Simulation summary

La3Sc (Imm2) by r2SCAN => volume 34.4 Å³ per atom
Al2NP (#160), biaxially strained by +2% in the (0001) plane by PBE+D3(BJ) => volume 15.3 Å³ per atom
ordered Mg0.5Hg0.5S (#160) by LDA => volume 23.2 Å³ per atom
BaSrTi2O6 (P4mm), +0.8% uniaxial strain along [110] by PET-MAD-S 1.6+D3(BJ) (machine-learned potential) => volume 12.3 Å³ per atom